Simulation summary

Boltzmann equation in r2SCAN, with Li's mass set to 64 gives Suzuki-type Li6MgBr8 in Fm-3m (temperature: 300, mass of: Li, mass: 64.0) a mean phonon Γ/ω at 300 K (r2SCAN BTE, atomic mass of one species altered) of 15.7 %.
r²SCAN predicts that CoSnSi in F-43m has a ratio of the second-largest to the largest principal plasma energy of 1, a flat-surface solar absorptance of 48 %, a T_vis (daylight, 200 nm thick film) of 0.00 %, a −Re(ε)/Im(ε) at a wavelength of 555 nm of 0.00, a reflectance at 555 nm of 43 % and a polarization-dependent reflectance difference (555 nm) of 0 points.
Eliashberg theory (on r2SCAN's linear response, with PBEsol's spin-orbit correction) gives Au3TiTe4 in No. 215 a r2SCAN λ⟨ω²⟩ with spin-orbit correction where applied of 93 meV² and a r2SCAN logarithmically averaged phonon energy ħω_log, with the spin-orbit coupling correction if any of 6.3 meV.
r²SCAN gives Ti3MnB4 in No. 47 a volume per atom of 10 A^3/atom.